First-principles data

compound & theory & remark & log₁₀(k_−1/s⁻¹), reverse step, per site with θ = 1 for each reacting adsorbate, T = 300 °C \\
\hline
Langmuir–Hinshelwood step MoF6* + SiH3* → MoF5* + SiH3F* on Mo(110) & harmonic transition-state theory on rev-vdW-DF2 & this method missed its lab check on barriers; only an estimate, as no saddle converged & -15.4 \\
H loss from SiH3N(CH3)2* to give SiH2N(CH3)2* and H* on the Si-terminated (10-11) facet of hexagonal-phase MoSi2 & harmonic transition-state theory on r2SCAN+rVV10//rev-vdW-DF2 & the same calculation in rev-vdW-DF2 missed its lab check on barriers; the surface itself rearranges & -4.7 \\